First-principles data

amorphous SiO2 with 4.1 OH per nm², reaction [C4H7O2]* + Mo(CO)6 → [C4H7O2]Mo(CO)5* + CO at a full inhibitor layer of butanoic acid (bound by nPrCOOH + OH* → C4H7O2* + H2O; 3.4 per nm²), 1.45 nm² cell; r2SCAN+rVV10 (remark: an unconfirmed saddle; one patch of a glass that a learned potential made; the slab has a lower form); transition-state Bader charge of the reacting O atom -1.25 e; transition-state Bader charge of the reacting Mo atom 1.49 e; transition-state Bader charge of the reacting C atom 1.16 e